PBEsol gives the fluorite-type AuGa2 (111) surface (10.5 Å film) a workfunction of 4.3 eV. rev-vdW-DF2 gives the (11-20) surface plane of Au-In-Bi compound AuInBi (space group P63mc) (9.0 Å film) (remark: doubtful) a workfunction of 4.1 eV. HISS predicts that a (001)-oriented film of Ca-Ni-In compound Ca3Ni4In4 (about 8 Å thick (on the ordered crystal's own axes), with Tl for the outermost In) (remark: doubtful: this k-mesh is coarse for a metal) has a workfunction of 3.9 eV. optB88-vdW gives a (100)-oriented film of Ca-Au-Zn compound CaAuZn3 (about 8 Å thick, with Pt for the outermost Au) a workfunction of 3.5 eV. PBEsol gives the (110) surface plane of hafnium zirconium nitride (HfZr4N) (space group P-1) (3.7 Å film) a workfunction of 3.5 eV. r2SCAN+rVV10 predicts that the (001) surface plane of Sr-Ca compound Sr3Ca4 (space group I4/mmm) (15.1 Å film) has a workfunction of 2.6 eV. vdW-DF3-opt1 gives the (100) surface plane of Ag-Al compound Ag5Al4 (space group I4/mmm) (8.7 Å film) (remark: doubtful) a workfunction of 4.4 eV. r2SCAN predicts that the (100) surface plane of Mo-Ru-Ni compound MoRu2Ni (space group Imm2) (5.4 Å film) has a workfunction of 4.4 eV. r2SCAN+SOC predicts that the (100) surface plane of U-W compound U2W (space group I4/mmm) (6.8 Å film) has a workfunction of 3.6 eV. r2SCAN+SOC gives the (110) surface of Fe3Al5 (space group P4/mmm) (4.1 Å film) a workfunction of 4.4 eV. HSE06 gives the (010) surface plane of magnesium nickel silicide (MgNiSi) (space group Pnma) (4.0 Å film) a workfunction of 3.7 eV. PBEsol gives the (101) surface plane of Y-Rh-Pd compound Y5RhPd4 (space group P4/mmm) (13.5 Å film) a workfunction of 3.5 eV.